When the reaction CH3OH* → CH3* + OH* on Mo(110) precovered with 6.2 I per nm² (1.12 nm² cell) is calculated with rev-vdW-DF2 (remark: not checked against measurements), the reaction energy (each species adsorbed separately) is -1.21 eV.

We ran hybrid DFT (HSE06) on a pair made of Mo incorporated on the W sublattice and an interstitial H atom (Mo$_{\mathrm{W}}$–H$_{\mathrm{i}}$) in 2H-tungsten(IV) selenide (2H, lattice fixed at experiment, q = 0, C2v) and found that its mean distance from H to 2 W neighbours (for the defect's H, 72-site cell, one k-point) is 1.847 Å.

We ran HSE06 ΔSCF on r2SCAN+rVV10 geometries on a Cl atom (bonded to Mo; Cl-Mo 2.25 Å; one of 2 alike) of intact adsorbed MoOCl4 on dimerized Si(100) (2×1) with a monolayer of H, one on each dimer atom (adsorbed at a surface density of 0.85 × 10¹⁴ per cm²) (remark: not checked against measurements; partly dissociated, with a bond stretched by over 18%; at best metastable, as a reacted form is lower; a bond of the surface opens; less sure, as electrons probably drifted into a level that the hole pulls down) and found that its core-level Cl 2p3/2 binding-energy shift (relative to Cl bonded to Mo in gaseous MoOCl4) is -2.33 eV.

We ran HSE06 on r2SCAN geometries on an O atom (bonded to 3 Ga; 3.94 Å from the defect) at interstitial H (charge +1; as a hydroxyl; nearest metals Ga at 2.5 Å, Ga at 2.6 Å, Ga at 2.6 Å, Ga at 3.1 Å and Ga at 3.2 Å) in amorphous oxide with a metal composition of In:Ga:Zn = 1:4:1 (remark: such values missed their lab check; a learned potential made the glass) and found that its quadrupole coupling C_Q of ¹⁷O is 4.81 MHz.

When Si–Si bond rupture in aqueous medium with HF as the etching species (silicon represented by the cluster SiH(SiH$_{3}$)$_{2}$–SiH$_{3}$) (microsolvated with 1 extra H2O, 1 mol·L⁻¹ etchant, associative (via adduct)) is calculated with ωB97M-V/SMD//B3LYP-D4 (remark: this method missed its lab check), the Gibbs energy of the reactant complex relative to the separated reactants (25 °C) is 26.1 kJ/mol, the Gibbs energy of the first transition state relative to the separated reactants (Si-F forms and H transfer, 25 °C) is 153.9 kJ/mol, the Gibbs energy of the intermediate relative to the separated reactants (adduct, 25 °C) is 144.9 kJ/mol, the Gibbs energy of the second transition state relative to the separated reactants (Si-Si breaks and H transfer, 25 °C) is 159.6 kJ/mol and the Gibbs energy of the product complex relative to the separated reactants (25 °C) is -46.8 kJ/mol.

We ran r2SCAN on HSE06 geometries on a pair made of S incorporated on the C sublattice and an interstitial N atom (S$_{\mathrm{C}}$–N$_{\mathrm{i}}$) in 4H-carborundum (4H polytype, charge 0, spin 1/2, on the hexagonal site of C, about C1 symmetry, nucleus: Si with 4 C at 1.88 to 1.89 Å and 1 Si at 2.63 Å, 2.63 Å from the atom with the most spin) (remark: this charge is never the stable one) and found that its net spin on the atom (in its Voronoi cell) is 0.058 electrons.

We ran CCSD(T)//ωB97X-D3(BJ) on the gas-phase ion-pair formation e⁻ + AsH2(NMe2) → AsH2⁻ + NMe2⁺ (rearranged) + e⁻ (remark: not checked against measurements) and found that its thermochemical threshold energy at 0 K is 6.81 eV.

When an O atom (bonded to 1 In and 2 Ga; 2.62 Å from the defect) at interstitial H (charge +1; as a hydroxyl; nearest metals Ga at 2.3 Å, In at 2.7 Å, Ga at 3.1 Å, In at 3.3 Å and Ga at 3.3 Å) in In-Ga-O in the amorphous phase (In:Ga at. ratio 1:2) is calculated with DFT (r2SCAN) (remark: such values missed their lab check; a learned potential made the glass), the quadrupole coupling C_Q of ¹⁷O is 4.70 MHz and the field-gradient asymmetry η is 0.51.

We ran DFT (r2SCAN) on a Zn atom (bonded to 4 O; 3.92 Å from the defect) at interstitial H (charge -1; as H on metal; nearest metals Ga at 1.8 Å, In at 2.1 Å, Ga at 2.5 Å, Zn at 2.6 Å and Ga at 2.6 Å) in amorphous oxide with a metal composition of In:Ga:Zn = 1:3:2 (remark: not checked against measurements; a learned potential made the glass; usually not the lowest form at this charge; without the cell's charged background, about 0.2 eV higher per unit of positive charge; with the core hole its sign may differ) and found that its initial-state Zn 1s binding-energy shift (relative to its element's mean in the defect-free film) is -0.17 eV and its initial-state Zn 1s binding-energy shift (relative to the same atom without the defect) is 0.00 eV.

We ran rev-vdW-DF2 on NH$_{2}$NH adsorbed on the Rh(111) surface with 1.9 preadsorbed Cp ligands per nm² (slab cell with a surface area of 1.57 nm²) and found that its shortest bond from adsorbate N to surface Rh is 2.08 Å, its N-H bond length within the adsorbate is 1.03 Å and its N-N bond length within the adsorbate is 1.45 Å.

When TS(OsO$_{4}$ + H$_{2}$S → OsO$_{3}$(OH)(SH), gas-phase addition) (singlet PES) is calculated with ωB97X-D3(BJ), the magnitude of the imaginary frequency is 1515 cm-1 and the total Hirshfeld charge on the first reactant's atoms is -0.01 e.

When a pair made of antisite As on the Ga sublattice and antisite Ga on the As sublattice (AsGa–GaAs) in gallium monoarsenide (charge -1, spin 1/2, about C3v symmetry, nucleus: As with 4 Ga at 2.45 to 2.46 Å, 3.93 Å from the atom with the most spin, mean of 6 alike) is calculated with hybrid DFT (HSE06) (remark: this charge is never the stable one), the net spin on the atom (in its Voronoi cell) is 0.014 electrons, the net s spin on the atom (in its PAW sphere) is 0.003 electrons and the net p spin on the atom (in its PAW sphere) is 0.004 electrons.

When the band of the bend of OH bonded to two Al (the 2nd highest in wavenumber of 3 such; one mode per cell) at the reacting site before the step Ru(dmbd)(CO)3 → Ru(dmbd)(CO)2* + CO (dmbd = 2,3-dimethylbutadiene) on hydroxylated α-Al2O3(0001), with 15.3 bridging OH per nm² (1.4 nm² cell) is calculated with rev-vdW-DF2 (remark: not checked against measurements; less sure, as it couples to atoms that were held), the infrared intensity (per cell, field normal to the surface) is 0.0 km/mol.

We ran HSE06 ΔSCF on an O atom (bonded to 2 Ga at 1.82 to 1.88 Å and 1 Zn at 1.94 Å; 2.8 Å from the defect's centre; 5.6 Å into the amorphous InGaZnO4 from the interface) at an O vacancy with added F (charge +1; 6.4 Å into the amorphous InGaZnO4 from the interface) in a stack of SiO$_{2}$ on InGaZnO$_{4}$ (both amorphous) (remark: atoms' shifts narrowly missed their lab check; one small model of the interface) and found that its core-level O 1s binding-energy shift (relative to the mean line inside the amorphous InGaZnO4 without the defect) is 1.02 eV.

When SiCl$_{2}$I$_{2}$ on Si-terminated HfSi(210) (b < c < a setting) is calculated with r2SCAN+rVV10//rev-vdW-DF2 (remark: the same calculation in rev-vdW-DF2 missed its lab check on binding energies; a pose with a barely broken bond is lower; some starts fell apart, so it may be short-lived), the harmonic free energy of adsorption at 10 Pa (200 °C) is -0.89 eV, the harmonic free energy of adsorption at 10 Pa (300 °C) is -0.62 eV and the harmonic free energy of adsorption at 10 Pa (400 °C) is -0.36 eV.

When single Cs atom on suspended single-layer GaSe with one V_Se in the top face is calculated with rev-vdW-DF2 on r2SCAN+rVV10 geometries (remark: the same calculation in r2SCAN+rVV10 missed its lab check), the binding energy (at its deepest site, against the free atom, positive if bound) is 2.28 eV and the energy relative to an adatom on the pristine sheet (at its deepest site) is -0.82 eV.

When the reaction Al* + F* + CH3OH(g) → Al(OCH3)* + HF(g) at a top Al atom (originally bonded to 3 N and 3 F) on AlN(0001) with 0.75 ML F (relative to top-layer Al) (1.33 nm² slab cell) is calculated with HSE06-D3(BJ)//r2SCAN+rVV10 (remark: not checked against measurements; the polar slab has an unscreened field), the reaction energy of the ligand's uptake is -0.39 eV.

We ran ωB97M-V//ωB97X-D3(BJ) on the gas-phase dissociation PtMe2(PMe3)⁻ → PtMe(PMe3)⁻ + CH3 (remark: not checked against measurements) and found that its dissociation energy at 0 K is 1.18 eV.

We ran detailed balance with unit sticking on r2SCAN+rVV10//rev-vdW-DF2 on Ni(CO)4 adsorbed on Al-terminated NiAl(100) (remark: the same calculation in rev-vdW-DF2 missed its lab check on binding energies; some starts fell apart, so it may be short-lived) and found that its log10 of the desorption rate constant in s⁻¹ (200 °C) is -7.0, its log10 of the desorption rate constant in s⁻¹ (300 °C) is -2.5 and its log10 of the desorption rate constant in s⁻¹ (400 °C) is 0.6.

We ran DFT (LDA) on La-doped antipolar orthorhombic Pbca HfO$_{2}$ with 6.25% La on the cation sites and 1.56% charge-compensating O vacancies on the O sites (lattice-matched to the polar phase's (111) plane under -2% biaxial strain, own minimum-energy orientation, cation disorder from a single Hf$_{30}$La$_{2}$O$_{63}$ SQS) (remark: not checked against measurements) and found that its energy relative to the polar Pca21 film is -7.8 meV per formula unit.

We ran r2SCAN with half a core hole on the mean spectrum of 8 random O atoms in amorphous Ga-Zn oxide (Ga:Zn = 1:1) (defect-free, quenched sample 8, 1 eV broadening, energy scale calibrated to ZnO's measured peak) (remark: not checked against measurements; a learned potential made the glass) and found that its peak cross-section of the O K-edge absorption (the only peak) is 1.23 Mb.

We ran HISS on a pair made of Al incorporated on the Si sublattice and Sn incorporated on the Si sublattice (AlSi–SnSi) in quartz (silicon(IV) oxide) (P3$_{2}$21) (spin state with total moment 0 μB for defect charge -1 and 1 μB for defect charge -2) (remark: the same atoms are lower as another defect; the pair isn't bound at some charges; such values missed their lab check) and found that its emission width at 0 K (hole capture at charge -2) is 0.66 eV.

When LaCu$_{2}$Si$_{2}$ (I4/mmm) (single-crystalline, (101) top surface, in-plane current with I ⟂ [010], specularity parameter p = 0 at all surfaces) is calculated with r2SCAN + a Boltzmann size-effect model (remark: not checked against measurements; its bulk resistivity comes from a calculation that missed its lab check), the square-wire resistivity at 295 K (5 nm wide) is 37.7 μΩ cm, the square-wire resistivity at 295 K (10 nm wide) is 25.1 μΩ cm and the square-wire resistivity at 295 K (20 nm wide) is 18.6 μΩ cm.

When the gas-phase dissociative electron attachment e⁻ + LaH(OiPr)2 → LaH(OiPr) + OiPr⁻ is calculated with r2SCAN-D4//ωB97X-D3(BJ) (remark: not checked against measurements), the thermochemical threshold energy at 0 K is 2.94 eV.